DFT results

When Cu3Ba2O5 in No. 65 is calculated with r2SCAN meta-GGA, the softest optical mode frequency at q = 0 (negative if unstable) is 54.89 cm⁻¹.
When HfSnO3 in No. 160 is calculated with BLYP, the formation energy is -2.74 eV/atom.
We ran DFT (PBEsol) on Zn4CuHf in No. 191 and found that its near-Fermi-level density of states (DOS, window half-width ≈ 0.2 eV) is 0.390 states/eV per atom, its shear modulus (VRH average) is 36.56 GPa, its Young's modulus E in the Hill approximation is 99.55 GPa, its elastic constant C11 is 215.4 GPa, its elastic constant C12 is 80.46 GPa and its elastic constant C13 is 73.94 GPa.
We ran r2SCAN meta-GGA on AlCu in No. 221 and found that its near-Fermi-level density of states (DOS, window half-width ≈ 0.2 eV) is 0.285 states/eV per atom and its avg. Fermi velocity vF is 9.000 10⁵ m/s.
We ran DFT-LDA on indium monosulfide (InS) in No. 216 (remark: doubtful: it includes the strain energy of another functional's geometry) and found that its energy relative to the R-3m phase is 317.5 meV per atom.
When Heusler SnCo2Nb is calculated with DFT (PBEsol), the near-Fermi-level density of states (DOS, window half-width ≈ 0.2 eV) is 1.242 states/eV per atom, the avg. Fermi velocity vF is 1.616 10⁵ m/s, the DOS spin polarization near EF is -61.63 % and the largest on-site spin moment is 0.803 Bohr magnetons.
When TaAgAl in Imma is calculated with GAM, the cell volume per atom is 16.6 Å^3/atom.
We ran HSEsol on VInCaF6 in No. 149 (uniaxial strain ∥ [0001]: -2.25%) and found that its cell volume per atom is 17.3 Å^3/atom.
We ran DFT (PBEsol) on vacancy-ordered double perovskite Rb2HfCl6 in Fm-3m (remark: without LO-TO splitting) and found that its highest optical phonon frequency at Γ is 331 cm⁻¹.
When VMoNbS6 in Cm (-2% biaxial strain in the (001) plane) is calculated with MGGAC, the near-Fermi-level density of states (DOS, window half-width ≈ 0.2 eV) is 0.232 states/eV per atom.
When GdIr2Si2 in I4/mmm (+1% biaxial strain in the (001) plane) is calculated with r2SCAN meta-GGA, the near-Fermi-level density of states (DOS, window half-width ≈ 0.4 eV) is 0.302 states/eV per atom, the highest phonon frequency at q = 0 for the cell used in the calculation is 475.2 cm⁻¹, the largest on-site spin moment is 7.156 Bohr magnetons, the energy relative to the unstrained structure is 4.143 meV per atom and the ⟨σ∥⟩ (tension positive) is 3.932 GPa.
We ran PBEsol+D3(BJ) on Li5PSe in No. 123 and found that its direction-averaged optical dielectric constant is 6.117, its isotropically averaged refractive index n(λ → ∞) is 2.473 and its optical birefringence (extraordinary minus ordinary) is 0.003.